a-HfSiO4, reaction Hf-O + H2 → Hf-H + H-O of one molecule with one Hf-O bond, at one 2.24 Å bond picked as typical, with the attacked Hf bonded to 6 O, and the leaving O to 1 Si and 2 Hf at angles of 104° and 127° to the bond, at the transition state; r²SCAN+rVV10 (remark: a learned potential made the glass; the attacked bond doesn't fully break); attacked-Hf Bader charge 2.57 e; Bader charge of the leaving oxygen -1.47 e; net Bader charge on the reacting molecule's attacking H -0.55 e; transferred-H Bader charge 0.60 e
amorphous Hf2Si2O5N2, reaction Hf-N + H2O → Hf-OH + H-N of one molecule with one Hf-N bond, at one 2.12 Å bond picked as typical, with the attacked Hf bonded to 3 O and 2 N, and the leaving N to 1 Si and 2 Hf at angles of 99° and 135° to the bond, with the molecule beside it, before it reacts; r²SCAN+rVV10 (remark: a learned potential made the glass); attacked-Hf Bader charge 2.57 e; Bader charge of the leaving nitrogen -1.91 e; AIM charge on the oxygen atom from the reactant molecule -1.33 e; transferred-H Bader charge 0.63 e
amorphous HfO2, reaction Hf-O + HF → Hf-F + H-O of one molecule with one Hf-O bond, at one 2.08 Å bond picked for a low transition state, with the attacked Hf bonded to 6 O, and the leaving O to 3 Hf at angles of 106° and 147° to the bond, before the molecule comes; r²SCAN+rVV10 (remark: a learned potential made the glass); attacked-Hf Bader charge 2.65 e; Bader charge of the leaving oxygen -1.31 e